Simulation summary

| crystal | symmetry | method | remark | mixing energy relative to SrMgZnGe2 and CaMgZnGe2 in the I-4m2 structure [meV atom⁻¹] |
|---|---|---|---|---|
| Ca1 Ge4 Mg2 Sr1 Zn2 | C222 | HSE06 | doubtful: it includes the strain energy of another functional's geometry | 2.258 |